Ba₆O₁₈Sc₂W₃ (R3̄m, rhombohedral), at 600 K; r2SCAN; lattice thermal conductivity: 2.0 W/(m K); isotopically pure lattice thermal conductivity: 2.0 W/(m K); lattice thermal conductivity in 100 nm grains: 1.8 W/(m K); lattice thermal diffusivity: 0.72 mm²/s; isochoric heat capacity: 2.76 MJ/(m³ K); heat capacity weighted anharmonic linewidth percent of frequency: 5.0